AgTaWO6 (space group R3) by r²SCAN with spin-orbit coupling → fraction of the CBM spin texture along a single axis (r2SCAN) 100 %, overall single-axis fraction of the CBM spin texture (r2SCAN) 100 %, valley splitting Δv of the valence band edge at the r²SCAN level 29 meV